Calculated properties

Calculations on TaVO5 (#11) (under 3 GPa pressure) with r2SCAN yield a hole mass (harmonic mean over directions) of 2.311 m_e.
With LAK, we obtain for K2GeBr6 (#14) an electron effective mass of 0.54 electron masses.
Calculations on PZT 50/50 (#123) (under 2.5 GPa pressure) with HSE06 yield a calculated band gap of 3.32 eV.
Calculations on Sr2NbInO6 (Fm-3m) (at 3 GPa) with HSE06@PBE yield a calculated band gap of 5.70 eV.
With PET-OMAD-S (machine-learned potential), we obtain for Hf4ZnSi (I422) a volume of 18.5 Å³ per atom.
Calculations on AlVSi2S2 (#99) with SevenNet-l3i5 (machine-learned potential) yield a lowest optical phonon at the zone centre (negative if imaginary) of 113.0 cm⁻¹.
With PBEsol, we obtain for W3GeSi5 (#8) (+3.6% biaxial strain parallel to (001), zero out-of-plane strain) a density of states within about 0.2 eV of the Fermi level of 0.175 states/eV per atom, an energy relative to the unstrained cell of 56.78 meV/atom and a mean in-plane stress, positive in tension of 16.96 GPa.
With PBEsol, we obtain for BaMnZn2 (#123) (non-spin-polarized) a volume of 18.6 Å³ per atom.
With rev-vdW-DF2, we obtain for Ga2S2Se (#164) (keeping the Al2S2Se lattice) a calculated band gap of 0.00 eV.
Calculations on Cs2TaNbO6 (#25) (-1.2% (001) biaxial strain) with rSCAN yield a calculated smallest direct gap of 2.928 eV.
Calculations on ordered Cd0.5Zn0.5Se (#156) (uniaxial strain ∥ [0001]: +0.5%) with Stillinger-Weber (force field) yield an energy relative to the unstrained cell of 0.154 meV/atom and a uniaxial stress, positive in tension of 0.401 GPa.
With r2SCAN, we obtain for HfAu (Pm-3m) a formation energy of -0.45 eV per atom.